Computed values

HfGe (space group P6_3/mmc), initial structure: wurtzite | r²SCAN (remark: doubtful) | average electron speed at the Fermi level: 4.877 10⁵ m/s
Cu2ZrCa (space group P4/mmm), lattice fixed to that of CaZrIr2 | PBEsol (remark: doubtful) | average electron speed at the Fermi level: 3.360 10⁵ m/s | c-axis Drude plasma frequency: 2.461 eV | ρλ along the c-axis: 27.45 10⁻¹⁶ Ω m²
CuRh3 (space group P4/mmm), lattice fixed to that of Ag3Cu | MS0 (remark: doubtful) | average electron speed at the Fermi level: 3.590 10⁵ m/s
Pt2NbZn (space group P4/mmm), lattice fixed to that of MgNbPt2 | PBEsol (remark: doubtful) | average electron speed at the Fermi level: 6.045 10⁵ m/s
In2CuAg (space group Amm2) | WC (remark: doubtful) | average electron speed at the Fermi level: 11.35 10⁵ m/s
Ni3Ba (space group R-3m) | HSE06 | average electron speed at the Fermi level: 4.573 10⁵ m/s
RhMoTaTi (space group F-43m) | HSE06 | average electron speed at the Fermi level: 3.503 10⁵ m/s
PdCuSb2 (space group P-3m1) | PBEsol (remark: doubtful) | average electron speed at the Fermi level: 7.055 10⁵ m/s
GaAuYLi (space group F-43m) | PBEsol (remark: doubtful) | average electron speed at the Fermi level: 6.315 10⁵ m/s
Zn2ZrTi (space group Fm-3m), lattice fixed to that of HfZrZn2 | vdW-DF-cx (remark: doubtful) | average electron speed at the Fermi level: 2.546 10⁵ m/s
body-centered cubic aluminium | HSEsol (remark: doubtful) | average electron speed at the Fermi level: 18.06 10⁵ m/s
alpha-cobalt metal (space group P6_3/mmc) | LDA (remark: doubtful) | average electron speed at the Fermi level: 3.627 10⁵ m/s